DFT results

Within DFT (PBEsol), the potassium lanthanum titanium oxide KLaTi₂O₆ in Amm2 (+2% uniaxial strain parallel to [100]) is found to have a unit-cell edge length a of 7.960 Å, a b lattice parameter of 5.466 Å, a c-axis lattice parameter of 5.466 Å, a crystallographic density Dx of 5.163 g cm⁻³, an average nearest-neighbor distance ⟨dNN⟩ of 2.098 Å and a shortest center-to-vertex distance in the K coordination polyhedron of 2.730 Å. ordered Al₀.₂₅In₀.₇₅P₀.₂₅As₀.₇₅ in Pm (at a pressure of 3 GPa) was studied in DFT (PBE), where its unit-cell edge length a equals 5.893 Å, its b lattice parameter equals 4.180 Å, its c-axis lattice parameter equals 8.354 Å, its crystallographic density Dx equals 5.061 g cm⁻³, its average nearest-neighbor distance ⟨dNN⟩ equals 2.496 Å and its shortest center-to-vertex distance in the P coordination polyhedron equals 2.362 Å. Within DFT (PBEsol), PtCoOSe in R3m (-0.8% biaxial strain in the (0001) plane) is found to have a unit-cell edge length a of 3.043 Å, a c-axis lattice parameter of 19.92 Å, a crystallographic density Dx of 10.88 g cm⁻³, an average nearest-neighbor distance ⟨dNN⟩ of 2.045 Å, a shortest center-to-vertex distance in the Pt coordination polyhedron of 1.978 Å and a longest Pt bond length in the first coordination shell of 1.978 Å. Within DFT (LDA), Mg₂PbSbBr₃ in P4/mmm (at a pressure of 1 GPa) is found to have a unit-cell edge length a of 5.728 Å, a c-axis lattice parameter of 5.900 Å, a crystallographic density Dx of 5.296 g cm⁻³, an average nearest-neighbor distance ⟨dNN⟩ of 2.864 Å, a shortest center-to-vertex distance in the Mg coordination polyhedron of 2.864 Å and a longest Mg bond length in the first coordination shell of 2.950 Å.